Relaxed structures from a DFT study of amorphous Ru36Al24N40; melt-quenched

They can include metastable forms, forms that only their symmetry keeps from distorting, and reference structures, such as a clean host or a free molecule. Many lattices were held, and may come from another functional. Learned potentials proposed many of the starting structures, and made any amorphous part.

A cell of the glass (34 Al, 56 N and 50 Ru atoms), relaxed in PBEsol with its volume free:
140
Lattice="11.9758 0 0 0 11.9758 0 0 0 11.9758" pbc="T T T"
N 9.215 10.091 0.019
Ru 4.138 4.815 0.143
Al 10.929 10.961 0.057
Al 9.097 2.003 0.198
N 0.123 6.916 0.202
N 6.166 10.778 0.18
Ru 5.041 2.303 0.401
N 3.906 0.682 0.532
N 3.243 3.183 0.717
N 3.415 7.12 0.76
N 3.306 9.871 0.953
N 7.794 0.793 1.056
Ru 6.673 4.662 1.12
Al 2.316 1.563 1.19
N 7.364 8.177 1.221
Ru 7.725 10.049 1.182
N 0.181 10.91 1.329
Al 4.672 11.105 1.282
N 0.486 2.193 1.418
Ru 9.263 4.278 1.74
Ru 11.284 6.281 1.871
Al 1.868 10.615 1.927
Al 4.608 6.146 2.007
Ru 7.351 2.403 2.093
Al 11.827 3.77 2.124
Al 3.366 8.447 2.17
Al 0.141 0.515 2.284
Ru 7.673 6.682 2.284
Ru 4.241 3.529 2.49
N 9.498 6.089 2.464
N 2.025 0.371 2.616
Ru 8.625 0.073 2.661
N 6.099 3.776 2.846
N 5.217 10.802 2.95
N 10.481 0.49 3.184
Ru 9.751 2.308 3.166
N 0.408 7.173 3.267
N 4.191 7.287 3.343
N 8.26 10.046 3.282
N 2.442 9.551 3.397
N 1.016 4.349 3.534
N 3.54 2.45 3.985
N 6.835 6.475 4.028
Ru 10.677 7.93 3.992
N 8.942 9.139 4.009
Ru 7.462 4.519 4.096
Ru 10.068 5.349 4.167
Al 1.224 8.586 4.24
Al 3.956 10.337 4.222
Al 6.527 10.493 4.159
Al 2.459 0.93 4.284
Al 7.262 1.536 4.429
Al 3.165 6.336 4.579
Ru 2.551 3.969 4.656
Al 5.432 7.551 4.72
Ru 11.917 3.263 4.778
Ru 5.124 3.398 4.837
Ru 0.583 5.824 4.904
Ru 8.372 7.318 4.875
N 0.732 1.422 5.014
N 11.688 9.22 5.145
Ru 10.741 1.001 5.152
N 5.368 9.334 5.208
N 6.632 11.955 5.31
Ru 9.33 3.16 5.365
N 3.442 11.751 5.358
N 1.874 7.516 5.636
Ru 9.776 9.493 5.845
N 4.472 6.523 5.898
N 6.591 4.371 6.006
N 10.107 11.384 6.016
Al 5.117 0.334 6.297
Ru 8.319 0.09 6.385
N 3.814 3.681 6.441
Ru 10.432 6.727 6.377
Ru 8.43 5.209 6.614
Ru 7.331 2.697 6.777
Al 5.07 5.11 6.84
Al 0.49 8.514 6.791
Ru 0.452 1.908 6.933
Ru 1.599 4.3 6.852
Ru 10.981 4.279 6.894
Al 3.147 7.118 7.023
Al 5.182 9.39 7.062
Al 2.736 11.311 7.055
N 10.504 8.502 7.399
N 2.182 1.08 7.536
Ru 9.842 1.745 7.545
N 5.56 1.751 7.61
N 4.565 11.08 7.607
Al 3.614 2.347 7.697
N 1.527 9.915 7.682
Ru 8.645 7.947 7.795
N 6.825 8.755 7.851
N 2.304 5.721 7.976
Ru 10.19 11.078 7.953
Ru 0.392 6.2 8.098
N 4.014 8.322 8.075
Ru 7.708 10.378 8.427
N 8.042 5.118 8.487
N 5.109 5.629 8.627
Ru 7.204 1.022 8.659
Ru 9.873 5.721 8.863
Al 2.668 9.138 9.029
Ru 0.215 10.799 8.974
Al 11.395 3.223 9.059
Ru 8.709 3.386 9.08
Ru 5.801 7.682 9.138
Ru 1.277 0.794 9.237
Al 3.497 4.982 9.256
N 3.453 3.081 9.385
Ru 5.265 11.251 9.463
Al 6.599 5.281 9.6
N 11.513 6.512 9.74
Al 9.737 0.681 9.828
Ru 5.016 1.74 9.803
N 3.645 10.346 10.132
Ru 9.314 9.695 10.154
N 8.206 1.815 10.317
Al 8.549 7.356 10.325
N 1.998 8.171 10.486
N 11.384 9.875 10.51
Ru 3.298 0.145 10.713
N 0.156 3.572 10.717
Al 0.126 8.164 10.673
Ru 6.723 9.615 10.718
Al 2.141 3.296 10.779
N 2.567 5.123 10.861
N 5.31 8.253 10.916
Ru 6.892 3.151 10.993
N 1.733 1.379 11.095
Ru 6.861 0.403 11.255
Ru 8.838 4.901 11.277
N 5.907 5.014 11.374
Ru 11.258 5.307 11.367
N 10.479 0.839 11.536
Al 3.535 8.808 11.473
Al 11.967 1.933 11.647
Al 2.004 6.667 11.633
Ru 6.623 7.041 11.763

A cell of the glass (34 Al, 56 N and 50 Ru atoms), relaxed in PBEsol with its volume free:
140
Lattice="11.8355 0 0 0 11.8355 0 0 0 11.8355" pbc="T T T"
N 2.154 3.354 0.038
Ru 8.24 3.256 0.064
Al 5.902 11.772 0.143
N 3.896 9.319 0.222
N 8.784 5.185 0.388
Ru 2.657 0.459 0.521
N 8.425 10.693 0.522
Ru 5.619 8.808 0.642
N 10.405 3.032 0.664
Al 4.25 5.848 0.703
Ru 7.424 6.796 0.674
N 11.258 7.291 0.747
Al 8.541 0.718 0.837
N 4.461 3.868 0.778
N 6.804 1.573 0.911
Al 1.245 7.814 0.973
Al 0.244 10.878 1.047
N 2.427 6.341 1.11
Ru 0.14 1.666 1.182
N 5.578 10.599 1.525
N 1.438 9.589 1.61
Al 2.988 2.98 1.717
Ru 3.507 10.178 1.859
Ru 9.643 10.113 2
N 6.487 7.777 2.063
Ru 8.27 5.012 2.34
N 3.355 0.327 2.396
N 1.304 2.573 2.468
Al 9.879 2.878 2.461
Al 5.281 4.167 2.468
N 4.695 5.903 2.538
N 8.926 1.274 2.562
Al 10.719 7.383 2.553
Al 7.174 1.775 2.817
Ru 8.22 8.093 2.946
Ru 1.55 0.692 3.037
N 6.982 3.613 3.033
Al 3.042 6.665 2.959
N 8.055 10.006 3.147
N 3.279 8.556 3.209
Al 6.322 10.744 3.166
N 9.717 5.945 3.329
N 0.556 7.452 3.329
N 4.02 3.092 3.382
Al 1.427 9.096 3.39
N 11.066 10.179 3.446
Ru 10.491 0.344 3.478
Ru 6.169 6.708 3.691
N 6.113 0.666 3.775
Al 4.332 1.288 3.758
Ru 0.13 2.594 4.051
Ru 10.034 4.34 4.431
Ru 9.423 9.802 4.542
N 0.392 0.732 4.629
N 0.118 4.533 4.628
N 2.662 5.789 4.631
Al 4.511 8.593 4.572
Al 0.857 6.284 4.712
Al 3.808 4.338 4.798
Ru 6.97 4.433 4.834
N 5.749 9.963 4.786
Ru 8.562 6.404 4.861
N 1.689 10.185 4.923
N 5.394 5.514 5.084
Al 11.828 10.8 5.12
N 9.694 0.679 5.214
Al 7.001 8.631 5.292
N 4.045 0.638 5.513
Al 5.759 11.719 5.473
Al 2.539 11.531 5.989
N 7.244 3.066 6.202
Al 2.06 8.92 6.222
Ru 10.296 2.007 6.321
N 1.124 7.33 6.342
N 3.837 8.084 6.269
N 10.633 10.027 6.257
Al 2.873 6.456 6.413
N 8.26 9.54 6.409
N 4.097 3.545 6.5
Ru 11.545 4.115 6.525
Ru 5.697 6.807 6.54
Ru 9.689 8.117 6.589
Ru 8.878 11.438 6.568
Ru 8.833 4.17 6.685
N 7.057 0.326 6.759
N 9.121 6.253 6.791
Al 3.765 1.783 6.986
Ru 5.981 4.158 7.24
N 2.038 1.062 7.354
N 1.45 4.18 7.401
N 2.639 10.231 7.394
Ru 7.992 1.853 7.567
Al 4.051 9.138 7.825
Al 0.727 2.216 7.923
Ru 3.239 4.54 7.994
Al 0.22 7.42 7.97
Ru 7.146 8.803 7.975
N 5.669 9.996 8.022
Ru 7.682 6.117 8.086
Al 10.333 10.106 8.123
Ru 10.28 5.789 8.346
N 4.705 1.06 8.481
N 6.047 7.077 8.509
Al 1.893 11.417 8.518
Ru 6.292 11.686 8.541
Ru 10.426 0.62 8.832
Ru 10.204 3.129 8.793
N 0.087 11.094 8.913
Ru 0.656 4.789 9.075
Ru 5.643 2.543 9.301
Ru 7.862 3.796 9.257
Ru 9.416 8.177 9.31
N 3.701 8.386 9.46
N 3.699 5.621 9.558
Ru 2.214 6.873 9.63
Ru 5.632 5.249 9.789
Ru 3.281 1.321 9.925
Ru 8.117 1.163 10.044
Ru 11.755 9.382 10.033
Al 5.409 7.965 10.093
Al 8.751 5.931 10.395
N 2.519 11.31 10.402
N 6.882 11.432 10.376
Ru 0.889 2.779 10.556
Ru 3.471 3.953 10.567
Ru 11.555 6.832 10.597
Al 2.743 9.447 10.635
Ru 0.623 0.157 10.693
N 6.626 3.763 10.745
Ru 7.65 9.633 10.812
N 1.292 8.183 10.878
Al 10.348 1.803 11.005
N 8.317 7.748 11.003
Ru 10.61 4.429 11.059
Ru 10.003 11.009 11.181
N 4.386 0.984 11.535
N 5.594 6.651 11.491
Ru 1.404 5.155 11.567
Al 5.479 2.551 11.82
Ru 9.915 8.467 11.807

A cell of the glass (34 Al, 56 N and 50 Ru atoms), relaxed in PBEsol with its volume free:
140
Lattice="11.93 0 0 0 11.93 0 0 0 11.93" pbc="T T T"
N 2.641 4.353 0.119
Ru 7.274 4.578 0.095
Ru -0.001 0.413 0.209
N 6.52 8.193 0.236
Ru 9.447 1.07 0.272
Ru 4.746 4.478 0.428
Ru 7.979 9.487 0.385
Ru 6.664 1.827 0.451
Ru 8.055 6.694 0.576
N 1.535 7.219 0.57
N 1.839 0.862 0.833
Ru 9.003 3.413 1.232
Al 3.317 7.044 1.182
Al 0.33 10.105 1.4
Ru 11.87 6.788 1.687
Ru 10.084 8.55 1.741
Al 4.212 10.331 1.785
Al 7.097 11.339 1.815
Ru 1.713 4.394 1.856
N 4.042 8.446 2.058
Ru 9.643 11.088 2.147
Ru 11.036 4.492 2.181
N 6.448 1.151 2.255
Ru 11.044 1.603 2.342
N 7.399 6.874 2.391
Al 5.973 8.223 2.411
Ru 2.332 1.837 2.47
N 3.043 5.701 2.499
N 3.596 0.028 2.622
Ru 8.38 1.481 2.703
N 5.969 10.159 2.653
Ru 4.339 4.268 2.824
Ru 7.019 4.976 2.776
N 1.379 9.964 2.844
Ru 9.235 6.256 2.851
N 8.364 3.466 3.14
N 9.373 9.554 3.243
Al 4.95 1.086 3.333
N 0.698 1.336 3.503
Al 0.996 8.334 3.524
N 9.882 0.58 3.575
N 3.818 2.567 3.627
Al 2.487 11.036 3.816
Ru 0.471 3.271 3.861
Al 3.814 8.269 3.927
Ru 1.939 5.672 4.133
N 5.739 4.67 4.201
Ru 11.387 6.163 4.22
N 5.535 7.629 4.22
Ru 9.804 4.121 4.404
Al 5.492 10.461 4.445
Ru 9.664 8.271 4.525
N 2.29 7.546 4.685
N 11.549 8.146 4.711
N 3.769 9.909 4.656
Ru 7.299 3.52 4.807
N 5.327 0.388 4.978
Ru 2.938 3.486 5.096
Al 5.018 6.101 5.189
Al 0.781 0.964 5.393
Al 9.664 0.973 5.442
N 2.146 11.725 5.537
N 9.037 2.752 5.634
N 3.295 5.421 5.581
N 1.199 2.857 5.707
Al 6.56 8.146 5.717
N 6.648 9.991 5.848
Al 9.36 6.021 5.98
N 8.398 7.712 6.05
Al 3.779 0.637 6.086
Ru 0.252 4.628 6.174
Al 6.625 11.911 6.185
Al 8.493 10.003 6.258
Al 3.061 10.128 6.334
N 11.232 0.729 6.437
N 8.47 11.888 6.384
Ru 11.446 7.591 6.543
N 3.67 2.356 6.724
Ru 2.115 6.763 6.653
N 5.653 6.908 6.78
N 6.68 3.881 6.864
N 2.999 8.482 7.205
Al 8.544 3.627 7.252
N 11.786 9.465 7.292
Al 5.401 2.662 7.46
Al 6.748 5.665 7.544
N 0.391 6.111 7.458
N 3.919 11.286 7.494
Ru 1.755 2.788 7.65
N 8.679 5.51 7.697
N 6.305 0.998 7.763
N 11.749 3.552 7.763
Al 10.981 1.867 7.917
Ru 0.103 11.349 7.892
N 9.048 9.506 7.99
Al 8.161 0.811 8.057
Al 4.469 7.552 8.078
Ru 9.261 7.586 8.058
Ru 1.352 8.769 8.255
N 9.211 2.307 8.387
N 3.168 6.233 8.59
Al 3.198 4.423 8.723
Al 5.245 11.733 8.735
Al 2.559 11.819 8.694
Ru 10.762 9.452 9.02
N 4.768 3.449 9.059
Ru 11.563 6.891 9.153
N 6.46 6.038 9.364
Ru 0.445 3.854 9.585
N 8.68 11.812 9.581
Al 8.367 5.772 9.675
N 6.458 10.657 9.661
Ru 0.786 1.32 9.785
N 2.205 2.921 9.753
N 4.691 8.291 9.808
Ru 8.326 9.862 9.794
N 3.958 0.503 9.881
Al 6.108 4.3 9.883
Ru 10.601 11.913 9.958
Al 9.177 2.663 10.229
N 7.904 3.968 10.161
N 1.72 8.637 10.158
Al 3.996 2.276 10.297
N 11.352 5.325 10.3
Al 3.107 7.203 10.252
Ru 0.988 10.475 10.436
Al 5.759 7.041 10.76
Ru 9.635 7.809 10.858
Ru 5.611 9.709 11.079
Ru 7.357 11.832 11.115
Ru 0.224 8.201 11.386
Ru 2.808 11.831 11.41
Ru 0.969 5.524 11.567
N 4.247 6.344 11.633
Ru 10.349 10.181 11.622
N 5.126 2.671 11.784
Ru 11.131 2.966 11.792
N 4.157 10.585 11.801
Ru 1.789 2.597 11.851
Ru 10.243 5.455 11.899
